First-principles data

Formula	Symmetry	Theory	Result
V2O5H3	Cm, #8	r2SCAN+U+rVV10 shifted to the HSE06 gap	RI (long-wavelength limit) 2.22; clamped-ion dielectric permittivity ε(∞) 4.94; n at 589 nm 2.46; static electronic birefringence 0.801; optical birefringence at 589 nm 1.250; lowest photon energy with direct absorption coefficient α_dir ≥ 1 μm⁻¹ 2.74 eV
Ir2MgLa2	C2/c, #15	DFT-r2SCAN	B0 83 GPa
ZnCa2Si3	Imm2, #44	DFT-r2SCAN	ε″ (interband, 3 eV) 12; ε″ (interband, 5 eV) 7.8
Zn3Pd12As	P4/mmm, #123	DFT-r2SCAN	reflectance at a wavelength of 450 nm 62 %; reflectance at a wavelength of 550 nm 62 %; reflectance at a wavelength of 633 nm 65 %; reflectance at a wavelength of 650 nm 65 %
Fe2NdBaO5	P4/mmm, #123	r2SCAN+U	splitting between the top valence band and the next same-spin band 1.56 eV
BaNi2In	Cmcm	DFT-r2SCAN	distance between nearest nickel atoms 2.28 Å; minimum nickel–indium bond distance d_min 2.70 Å; minimum barium–nickel bond distance d_min 3.10 Å
γ-eucryptite (AlLiSiO4)	Pc, #7	DFT-r2SCAN	electron effective mass along [010] 0.49 m₀; effective electron mass at 2° to the ab-plane normal 0.50 m₀; electron effective mass at 2° from the a axis 0.52 m₀
La5ZnSe4	I4/m	r2SCAN+rVV10	Se 4p electron count per atom (filled states) 4.4; occupied Se 4p band center relative to the Fermi level -4.17 eV